Compound, Functional, Remark, Result
Mn adatom on Al(100), transition-state theory on RPBE with r2SCAN+rVV10's prefactor, "the same calculation in r2SCAN+rVV10 missed its lab check on barriers; the prefactor is assumed, and may be tenfold off", per-path rate constant for adatom exchange with a surface atom at 25 °C 2.1e+10 s⁻¹; per-path rate constant for adatom exchange with a surface atom at 100 °C 6.6e+10 s⁻¹; per-path rate constant for adatom exchange with a surface atom at 250 °C 2.4e+11 s⁻¹
a single Mo adatom on Cu(111) with Mo in a quarter of its top layer, transition-state theory on r2SCAN+rVV10 with PBEsol's prefactor, "not checked against measurements; functionals disagree on its spin; the added element's arrangement is assumed; the prefactor is assumed, and may be tenfold off", per-path rate constant for adatom exchange with a surface atom at 25 °C 3.2 s⁻¹; per-path rate constant for adatom exchange with a surface atom at 100 °C 900 s⁻¹; per-path rate constant for adatom exchange with a surface atom at 250 °C 560000 s⁻¹; per-path rate constant for adatom exchange with a surface atom at 400 °C 2e+07 s⁻¹